First-principles data

Compound; Space group; System; Method; Remark; Result
tetragonal Li2CP2; I4/mmm; -; WC; doubtful; harmonic average of the effective mass of holes over crystal directions 0.269 m_0
rock-salt CaS; Fm-3m; -; DFT (PBE); -; harmonic average of the effective mass of holes over crystal directions 0.492 m_0
tetragonal GeS2; I-42d; -; rSCAN; doubtful; harmonic average of the effective mass of holes over crystal directions 0.632 m_0
cubic MgZn3O4; P-43m; -; DFT (PBEsol); -; "harmonic average of the effective mass of holes over crystal directions 0.610 m_0; G_Hill 40.30 GPa; E_Hill 110.3 GPa; single-crystal elastic constant C11 164.7 GPa; single-crystal elastic constant C12 126.5 GPa"
rhombohedral NaInO2; R-3m; uniaxial [0001] strain of -2.25%; DFT (PBEsol); doubtful; harmonic average of the effective mass of holes over crystal directions 1.450 m_0
trigonal HfSiC2; P3m1; ε_biax = -0.8% in the (0001) plane; TASK; -; harmonic average of the effective mass of holes over crystal directions 0.989 m_0
zinc-blende AlP; -; -; DFT (PBEsol); -; harmonic average of the effective mass of holes over crystal directions 0.344 m_0
cubic perovskite CsHgF3; Pm-3m; at 10 GPa; mBJ; doubtful; harmonic average of the effective mass of holes over crystal directions 0.957 m_0